{"formula": "Sr2HfZrO6", "sg": "I4/m", "xc": "GGA-PBE", "remark": "doubtful: it includes the strain energy of another functional's geometry", "E_mix (ref. SrHfO3 and SrZrO3, both I4/mcm) [meV/atom]": 0.214}
{"formula": "ZrHf3Sr4O12", "sg": "P4/m", "xc": "GGA-PBE", "E_mix (ref. SrHfO3 and SrZrO3, both I4/mcm) [meV/atom]": 0.116}
{"formula": "Zr3HfSr4O12", "sg": "P4/m", "xc": "MACE-MPA-0+D3(BJ) (machine-learned potential)", "E_mix (ref. SrHfO3 and SrZrO3, both I4/mcm) [meV/atom]": 0.794}